First-principles data

Compound, Case, Theory, Remark, Minimum bond distance r_min(Co–Si) [angstrom], Longest Co–Si bond [angstrom], Co(surface)-C(adsorbate) bond distance [angstrom]
adsorbate-free CoSi₂(111) cut to expose an intact Si-Co-Si sandwich layer, "surface Co atom (bonded to 7 Si, and to C of the adsorbate; 0.6 Å below the adsorbate-free surface's top heavy atom) beside intact adsorbed COS, 0.91 nm⁻² coverage", r²SCAN+rVV10, "at best metastable, as a reacted form is lower", 2.29, 2.37, 1.86